DFT results

DFT (PBEsol) gives Fe$_3$Cu$_2$Co$_2$ in C2/m, No. 12 a density of states within about 0.2 eV of the Fermi level of 0.849 states/eV per atom, a spin polarisation near the Fermi level of -51.59 % and a largest spin moment on one atom of 2.432 μB.

AM05 predicts that AuAlTi2O6 in P4/mmm (at 12 GPa) (remark: doubtful: the average over energy may be far from the value at the Fermi level itself, and can even change the other way) has a density of states within about 0.2 eV of the Fermi level of 0.209 states/eV per atom.